{"formula": "MgZnO2", "sg": "P3m1", "case": "+3% biaxial strain in the (0001) plane, other dimensions held", "xc": "LDA", "lowest optical phonon at the zone centre (negative if imaginary) [cm⁻¹]": 140.6, "mean electronic relative permittivity": 3.871, "long-wavelength refractive index (mean over directions)": 1.968}
{"formula": "ordered RuGe₀.₅Si₀.₅", "sg": "P2₁", "case": "+1.5% isotropic strain within the (001) plane", "xc": "PET-OMat-S (machine-learned potential)", "lowest optical phonon at the zone centre (negative if imaginary) [cm⁻¹]": 117.7}
{"formula": "1T-HfSe2", "sg": "P-3m1", "case": "-3% biaxial strain in the (0001) plane", "xc": "CHGNet 0.3.0+D3(BJ) (machine-learned potential)", "lowest optical phonon at the zone centre (negative if imaginary) [cm⁻¹]": 66.04}
{"formula": "CoPd₃SiGe₃", "sg": "Pm", "xc": "MACE-MPA-0 (machine-learned potential)", "lowest optical phonon at the zone centre (negative if imaginary) [cm⁻¹]": 82.59}
{"formula": "Sc₂InHf₂N₅", "sg": "R-3m", "xc": "MACE-MPA-0 (machine-learned potential)", "lowest optical phonon at the zone centre (negative if imaginary) [cm⁻¹]": 35.64}
{"formula": "CoAgCu4", "sg": "Cm", "xc": "PET-OMat-S (machine-learned potential)", "lowest optical phonon at the zone centre (negative if imaginary) [cm⁻¹]": 112.6}
{"formula": "GaAl₆P₇", "sg": "I-4m2", "xc": "PET-OMat-S+D3(BJ) (machine-learned potential)", "lowest optical phonon at the zone centre (negative if imaginary) [cm⁻¹]": 71.27}
{"formula": "GeSb₂Se₄", "sg": "I-4m2", "xc": "PBE", "lowest optical phonon at the zone centre (negative if imaginary) [cm⁻¹]": -133.0}
{"formula": "ordered GaTe₀.₅Se₀.₅", "sg": "P-6m2", "case": "-1.2% isotropic strain within the (0001) plane", "xc": "PBE+D3(BJ)", "lowest optical phonon at the zone centre (negative if imaginary) [cm⁻¹]": 18.77}
{"formula": "CoAg2", "sg": "Fm-3m", "xc": "SevenNet-0 (machine-learned potential)", "lowest optical phonon at the zone centre (negative if imaginary) [cm⁻¹]": 107.8}
{"formula": "W₂AlN₃", "sg": "P-6m2", "xc": "SevenNet-0 (machine-learned potential)", "lowest optical phonon at the zone centre (negative if imaginary) [cm⁻¹]": -25.88}
{"formula": "PbSn2Se3", "sg": "P-3m1", "case": "-3% uniaxial strain along [0001]", "xc": "SevenNet-l3i5 (machine-learned potential)", "lowest optical phonon at the zone centre (negative if imaginary) [cm⁻¹]": -26.52}